Formula & Case & Method & Remark & ¹⁷O HFC principal value A_ii (lowest in magnitude) [MHz] & Intermediate-magnitude principal value of the ¹⁷O hyperfine tensor [MHz] & ¹⁷O principal hyperfine coupling constant (largest in magnitude) [MHz] & A_iso^core(¹⁷O) [MHz] \\
\hline
rock-salt magnesium oxide & sulfur-for-oxygen substitution, charge +3, spin 1/2, about C1 symmetry, nucleus: O with 6 Mg at 2.09 to 2.18 Å, 3.14 Å from the atom with the most spin & HSE & this charge is never the stable one & 1.86 & 2.07 & -7.38 & 2.50 \\